DFT results

BH2OC(CF3)(CHC(CF3)(O))(a) → BHOC(CF3)(CHC(CF3)(O))(a) + H(a) on copper(111)
functional: rev-vdW-DF2
remark: this method missed its lab check
transition-state energy relative to the adsorbed reactant: 0.34 eV
TS energy vs. gas-phase reactant: 0.13 eV

the gas-phase reaction ZnH(NEtMe) → Zn(NEtMe) + H
functional: ωB97M(2)//PBE0-D3(BJ)
bond-breaking enthalpy at 298 K: 346.0 kJ mol⁻¹